crystal	space group	case	functional	remark	transition level above valence band (+1/0) [eV]	transition level below conduction band (+1/0) [eV]
WSnCu6Se8	No. 216	tin antisite on the copper site	DD-RSH-CAM	further charges may be stable	1.43	0.02